Simulation summary

According to rev-vdW-DF2//r²SCAN+rVV10, a neutral As atom on N's site in clean GaN(000-1)-2×2 with Ga adatoms (1.05 nm² cell) (remark: r2SCAN+rVV10 missed its lab check) has a segregation energy from the fifth atomic layer to a top-layer site that bears an adatom (negative if favourable) of -2.43 eV, a segregation energy from the fifth atomic layer to a threefold top-layer site (negative if favourable) of -2.28 eV and a fifth-to-third atomic layer segregation energy ΔE_seg (negative when energetically favored) of -1.61 eV.